Calculated properties

Sc4AgAl3 in Pmmm, No. 47, neutral Al-on-Sc antisite defect (next to 4 Ag and 4 Al), 32-atom supercell, elemental reference states / SevenNet-l3i5 (machine-learned potential) / defect formation energy 0.4 eV
Ba5Al6 in P-6m2, No. 187, neutral Ba vacancy (16-fold site), in the aluminum-rich limit, using a cell of 33 atoms / PET-MAD-S 1.6 (machine-learned potential) / defect formation energy 0.9 eV
KFeMo2O8 in P-3m1, neutral O vacancy (1-fold site), 36-atom cell, from the pure elements / r2SCAN+rVV10 / defect formation energy 4.6 eV
SnGeIn4Se8 in R3m, No. 160, neutral In vacancy (6-fold site), 28-atom supercell, elemental reference states / DFT-PBEsol / defect formation energy 1.3 eV